Computed values

formula & space group & case & method & result \\
\hline
germanium diiodide (GeI$_2$) & R$\bar{3}$m, rhombohedral & atomically thin sheet, 2 layers & LDA & cleavage energy 0.1 J/m2 \\
(10$\bar{1}$0)-oriented ordered W$_{0.5}$Mo$_{0.5}$N surface & P$\bar{3}$m1, trigonal & 7.3 Å film & PET-OMAD-S (machine-learned potential) & surface energy 2.1 J/m2 \\